We ran ωB97M-V//ωB97X-D3(BJ) on gaseous Zn(OH)(dmap) (name: (1-dimethylamino-2-propoxo)(hydroxo)zinc) (remark: the ion is at best metastable) and found that its contribution of zinc 4s atomic orbitals to the molecular orbital holding the excess electron in the relaxed anion is 50 %, its contribution of oxygen 2p atomic orbitals to the molecular orbital holding the excess electron in the relaxed anion is 12 %, its excess-electron orbital weight outside the occupied free-atom shells (relaxed anion) is 29 % and its RMS radius of the excess-electron orbital in the relaxed anion is 2.2 angstrom. We ran DD-r2SCAN on Mg on Al's site next to interstitial H in wurtzite AlN in P63mc (in its lowest form at each charge) (remark: not checked against measurements) and found that its donor level (+/0) above E_v is 0.59 eV, its pressure derivative of the (+1/0) level position above the valence-band maximum is -5 meV/GPa and its ∂(E_CBM − ε(+1/0))/∂P is 49 meV/GPa. When the reaction H* + H* → H2(g) (recombinative desorption) at an adatom and the nearest rest atom (Ge-H and Ge-H) on otherwise clean Si(111)-2×2 with adatoms (1.54 nm² cell) is calculated with transition-state theory on rev-vdW-DF2//r2SCAN+rVV10 (remark: r2SCAN+rVV10 missed its lab check on barriers; its electronic state is in doubt), the log10 of the rate constant in s⁻¹ at 400 °C is 0.7, the log10 of the rate constant in s⁻¹ at 600 °C is 3.7, the log10 of the rate constant in s⁻¹ at 800 °C is 5.6 and the log10 of the rate constant in s⁻¹ at 1000 °C is 6.8. When the gas-phase dissociative ionization e⁻ + Ni(OMe)2 → Ni(OMe)⁺ + OCH3 + 2 e⁻ is calculated with r2SCAN-D4//ωB97X-D3(BJ) (remark: not checked against measurements), the thermodynamic energy threshold E_thr at 0 K is 11.48 eV.